DFT results

[DFT (PBE)] Sc2O2Se (#139): mean electron effective mass = 2.94 electron masses